Calculated properties

Calculations on MgHfO₃ (magnesium hafnium oxide) (P4mm, tetragonal) with vdW-DF2 (remark: doubtful: it relaxed to a cell whose proportions differ from the given one's by over 8%) yield a mean atomic volume of 14.8 Å3/atom. With PET-OMAD-S (machine-learned potential), we obtain for Sc₂PdSi₂ (scandium palladium silicide) (C2/m, monoclinic) a mean atomic volume of 16.9 Å3/atom. Calculations on RuVCoGa (F-43m) with hybrid DFT (HSE06) yield a mean atomic volume of 12.8 Å3/atom. With DFT (r2SCAN), we obtain for Hf₅Ge₃ (hafnium germanide) (P6₃/mcm, hexagonal) (under biaxial strain of -1% in the (0001) plane) a mean atomic volume of 18.6 Å3/atom. Calculations on SeS₂ (P3̄m1, trigonal) with rev-vdW-DF2 yield a mean atomic volume of 21.0 Å3/atom. Calculations on intermetallic ScZr₄In (Cmmm, orthorhombic) with HSE12s+SOC yield a mean atomic volume of 23.3 Å3/atom. With DFT (r2SCAN), we obtain for In7AlN8 (Amm2) a mean atomic volume of 14.9 Å3/atom. Calculations on Heusler Co₂MnSb (Fm3̄m, cubic) with SevenNet-0 (machine-learned potential) yield a mean atomic volume of 13.6 Å3/atom.